DFT results

SevenNet-l3i5 (machine-learned potential) gives In1 N3 Sc2 [P-3m1, #164] an incompressibility of 180 GPa.